First-principles data

According to PBEsol, HfCuIn (space group #189) has a density of states within about 0.2 eV of the Fermi energy of 0.357 states/eV per atom. At the MACE-MPA-0 (machine-learned potential) level, Co7Ni3 (space group #12) shows a bulk modulus B0 of 219 GPa. According to r²SCAN, CuInSn6 (space group R-3) (remark: doubtful: it relaxed to a cell whose proportions differ from the given one's by over 8%) has a formation enthalpy of 0.2 eV/atom. According to rev-vdW-DF2, SnGeO3 (space group #148) (+2% strain along the [11-20] axis, no transverse cell relaxation) (remark: doubtful) has an electron band mass of 0.89 m_0. According to PBEsol, VZrCN (space group #160) (-1% [0001] uniaxial strain) has a mean atomic volume of 10 Å^3/atom. According to HLE17, NiAs-type magnesium telluride has an electron band mass of 0.31 m_0. At the optB86b-vdW level, Sc5Ag4Zn (space group #123) shows a mean atomic volume of 19 Å^3/atom. According to PBEsol, In2Cu2Sn3 (space group #139) has a mean atomic volume of 21 Å^3/atom.